Simulation summary

We ran HISS on an ordinary As-As bond with 2 additional fluorine atoms close to the interface between an Al₂O₃ overlayer and As-terminated GaAs(001) (top interface Al₂O₃/GaAs(001) with As termination, no. 1, 1.0 Å on the GaAs side) (remark: one site in one model; not checked against measurements) and found that its total detachment energy of 2 F to free atoms at unchanged charge state 0 is 8.67 eV.

We ran HISS on near-interfacial V_O defect containing 2 added F atoms, m-HfO₂(001) on a-SiO₂ (at a depth of 0.7 Å in monoclinic HfO₂ from interface 1) (remark: one site in one model; includes a wider rearrangement of the stack; not checked against measurements) and found that its total detachment energy of 2 F to free atoms at unchanged charge state +2 is 6.16 eV and its binding energy (positive if bound) relative to 2 free F atoms (Fermi level at the VBM of monoclinic HfO2) is 6.16 eV.

We ran r²SCAN on a normal Ge–Ge bond carrying 2 additional F atoms close to the interface of Ge(001) with nitrided GeO₂ (distance from interface 2 into the Ge: 1.1 Å) (remark: one site in one model; its rebonding leaves an atom further out short of a bond; includes a wider rearrangement of the stack; not checked against measurements) and found that its total detachment energy of 2 F to free atoms at unchanged charge state +1 is 7.66 eV.

When an O vacancy with added 2 F near the interface of SiO2 on Si0.75Ge0.25(110) strained to Si (0.3 Å deep in a-SiO₂, measured from interface 1) is calculated with r²SCAN (remark: one site in one model; not checked against measurements), the total detachment energy of 2 F to free atoms at unchanged charge state 0 is 10.10 eV, the binding energy relative to 2 free F atoms (positive if bound), Fermi level at the VBM of Si₀.₇₅Ge₀.₂₅ is 10.10 eV, the Eb relative to 2 isolated F atoms (Eb > 0 if bound), EF at midgap of Si₀.₇₅Ge₀.₂₅ is 10.10 eV and the Eb relative to 2 isolated F atoms (Eb > 0 if bound), EF at the conduction band minimum of Si₀.₇₅Ge₀.₂₅ is 10.10 eV.

We ran HISS on a complex of one oxygen vacancy and 2 fluorine atoms near the interface of Al₂O₃ on Si(001) (0.2 Å into amorphous Al₂O₃ from interface 1, the upper Si(001) face against Al₂O₃) (remark: one site in one model; not checked against measurements) and found that its total detachment energy of 2 F to free atoms at unchanged charge state 0 is 9.69 eV, its energy to remove 2 F atoms to the free-atom limit, Fermi level at the top of the Si valence band is 9.69 eV, its E_bind (positive = bound) referenced to 2 F atoms in vacuum, EF = (E_VBM + E_CBM)/2 of Si is 9.69 eV and its Eb relative to 2 isolated F atoms (Eb > 0 if bound), EF at the conduction band minimum of Si is 9.69 eV.

We ran HSE06 on O vacancy decorated with 2 F atoms near the amorphous ZrO₂/amorphous SiO₂ interface (0.3 Å deep in a-ZrO₂, measured from interface 1) (remark: one site in one model; a lower structure may be missing; not checked against measurements) and found that its binding energy of 2 F relative to free atoms (positive = bound), with the Fermi level at the valence band maximum of amorphous ZrO₂ is 4.20 eV and its total binding energy with respect to 2 isolated F atoms (positive = stable), Fermi level at the middle of the a-ZrO₂ band gap is 9.27 eV.

When an N vacancy with added 2 F near the interface of Al2SiO5 on GaN(0001) (1.5 Å into the GaN from interface 1, the Ga face, (0001), of GaN against Al2SiO5) is calculated with r²SCAN (remark: one site in one model; the defect moves or rebonds away from this site; not checked against measurements), the total detachment energy of 2 F to free atoms at unchanged charge state +1 is 9.21 eV and the Eb relative to 2 isolated F atoms (Eb > 0 if bound), EF at the conduction band minimum of GaN is 9.21 eV.

When a complex of one oxygen vacancy and 2 fluorine atoms near the interface of orthorhombic-phase Hf₀.₅Zr₀.₅O₂(100) on amorphous SiO₂ (5.7 Å deep in a-SiO₂, measured from interface 1) is calculated with r²SCAN (remark: one site in one model; includes a wider rearrangement of the stack; not checked against measurements), the binding energy (positive if bound) relative to 2 free F atoms (Fermi level at the VBM of orthorhombic Hf0.5Zr0.5O2) is 6.96 eV and the binding energy (positive if bound) relative to 2 free F atoms (Fermi level at mid-gap of orthorhombic Hf0.5Zr0.5O2) is 11.41 eV.

When an O vacancy with added 2 F near the interface of SiO2 on the polar faces of 4H-SiC (0.7 Å into the amorphous SiO2 from interface 2, the C face, (000-1), of 4H-SiC against SiO2) is calculated with HSE06 (remark: one site in one model; the defect moves or rebonds away from this site; its depth differs with its charge; not checked against measurements), the total detachment energy of 2 F to free atoms at unchanged charge state -2 is 10.50 eV.

We ran r²SCAN on an O vacancy decorated with 2 F atoms in the interfacial region of Al₂O₃ on Al₀.₂₅Ga₀.₇₅N(0001) (a-Al₂O₃/Al₀.₂₅Ga₀.₇₅N(0001) Ga-face, interface 1, 0.8 Å into the a-Al₂O₃) (remark: one site in one model; a nearby site is lower; a lower state of another sort isn't counted; a lower structure may be missing; not checked against measurements) and found that its binding energy relative to 2 free F atoms (positive if bound), Fermi level at the VBM of Al₀.₂₅Ga₀.₇₅N is 7.06 eV and its Eb relative to 2 isolated F atoms (Eb > 0 if bound), EF at midgap of Al₀.₂₅Ga₀.₇₅N is 9.95 eV.

We ran HISS on an O vacancy with added 2 F near the interface of amorphous HfO2 on amorphous InGaZnO4 (2.0 Å into the amorphous InGaZnO4 from interface 2) (remark: one site in one model; not checked against measurements) and found that its total detachment energy of 2 F to free atoms at unchanged charge state 0 is 9.48 eV.